DFT results

- In3Al2P3As2 in R3m, (11-20) facet, 4.1 Å thin film: DFT-PBEsol E_surf 0.55 J m-2
- WPb2 in P6_222, (0001) facet, 5.1 Å thin film: DFT-PBE E_surf 0.36 J m-2
- copper iron diselenide (CuFeSe2) in P3m1, (11-20) facet, 5.9 Å thin film: MACE-MPA-0 (machine-learned potential) E_surf 0.17 J m-2
- CdZnO2 in R3m, (11-20) facet, 6.7 Å thin film: PBE+D3(BJ) E_surf 1.07 J m-2
- GaAl2Sb3 in P3m1, (11-20) facet, 6.5 Å thin film: DFT (r2SCAN) E_surf 0.65 J m-2
- rock-salt CaSe in Fm-3m, (110) surface, 8.4 Å film: DFT-PBE E_surf 0.75 J m-2
- Al2Cd in I4/mmm, (100) surface, 10.6 Å film: DFT-PBEsol (remark: doubtful: it includes the strain energy of another functional's geometry) E_surf 0.82 J m-2
- TiSnO4 in Pmn2_1, (100) facet, 4.6 Å thin film: MACE-MPA-0 (machine-learned potential) E_surf 1.67 J m-2
- W2AlN in P63/mmc, (10-10) surface, 7.4 Å film: PET-MAD-S 1.6 (machine-learned potential) E_surf 3.09 J m-2
- TaNbAl6 in C2/m, (010) facet, 7.7 Å thin film: DFT-PBE (remark: doubtful: it includes the strain energy of another functional's geometry) E_surf 2.09 J m-2
- MnP-type PdSi in Pnma, (100) surface, 11.1 Å film: DFT-PBE (remark: doubtful: it includes the strain energy of another functional's geometry) E_surf 1.49 J m-2
- Al2AsBi in R3m, (11-20) facet, 8.6 Å thin film: DFT (r2SCAN) (remark: doubtful: it includes the strain energy of another functional's geometry) E_surf 0.52 J m-2